{"compound": "ErSbO4", "space_group": "P21/c", "method": "r2SCAN", "heat of formation [eV atom⁻¹]": -2.7}
{"compound": "C7H5N3OS", "space_group": "#14", "method": "r2SCAN+rVV10", "mean Bader charge on carbon atoms [e]": 0.43, "mean Bader charge on hydrogen atoms [e]": 0.19, "mean Bader charge on oxygen atoms [e]": -1.12, "mean Bader charge on nitrogen atoms [e]": -0.98, "mean Bader charge on sulfur atoms [e]": 0.10}